DFT results

HfRhPdSn (F-43m, no. 216) by PBEsol → compression modulus 182 GPa
Mn3Cu4Ge2 (P-62m, no. 189) by PBEsol → compression modulus 138 GPa